Computed values

According to DD-RSH-CAM with spin-orbit coupling, niobyl phosphate (space group P4/n, no. 85) has a calculated DD-RSH-CAM direct–fundamental gap difference Eg,dir − Eg of 0.24 eV.